V_O with added F near the a-HfO2/a-InGaZn4O7 interface, at a depth of 0.9 Å in amorphous InGaZn4O7 from interface 2
functional: HSE06
remark: one site in one model; shallow levels aren't counted
stable charge state q for any EF in the a-InGaZn4O7 gap: 1 e

substitutional In on an Al site near the amorphous Al2O3/amorphous InGaZn4O7 interface, distance to interface 1 = 0.2 Å, in a-InGaZn4O7, O coordination number 5
functional: TASK
remark: one site in one model; shallow levels aren't counted
stable charge state q for any EF in the a-InGaZn4O7 gap: 0.00 e